DFT results

formula; case; method; remark; result
cyclo[C(CH2CH3)CH2CH2CH2CH2]* + * → cyclo[C(CH2CH3)CH2CH2CH2CH]* + H* on CoSi2(110) (Co/Si-terminated); -; RPBE//rev-vdW-DF2; -; activation barrier from the adsorbed reactant 0.52 eV
HfO2(001) (monoclinic, clean surface); "surface Hf atom (bonded to 4 O, and to Cl of the adsorbate; 0.8 Å below the adsorbate-free surface's top heavy atom) beside intact adsorbed AlMe2Cl, at a coverage of 0.95/nm²"; r²SCAN ΔSCF on r²SCAN+rVV10 geometries; "its lab check passed, but had no case like this; the surface is metastable, as it has a lower form; its calibration, in a metal, may not carry over; a bond of the surface opens; less sure for a transition metal in a compound"; core-level Hf 4f7/2 binding energy (from the vacuum level of the adsorbate-free surface, calibrated to one measured line) 22.14 eV
cubic boron monoarsenide; hydrogen interstitial defect, spin-polarized, total moment 1 μB at charge state 0 and 0 μB at charge state -1, not the lowest-energy structure but a metastable one at charge state 0; r2SCAN; such barriers missed their lab check, and real ones can be far lower; classical capture barrier from the configuration-coordinate curves (electron capture at charge 0) 0.46 eV
reaction AlCpCl* → AlCl* + (Cp)* on Al/Cu-terminated θ-CuAl2(101); -; harmonic transition-state theory on optB88-vdW//rev-vdW-DF2; the same calculation in rev-vdW-DF2 missed its lab check on barriers; "log10 of the forward rate constant in s⁻¹ (200 °C) 8.4; log10 of the forward rate constant in s⁻¹ (300 °C) 9.1; log10 of the forward rate constant in s⁻¹ (400 °C) 9.6; log10 of the backward rate constant in s⁻¹ (300 °C, per site at unit coverages) 10.6"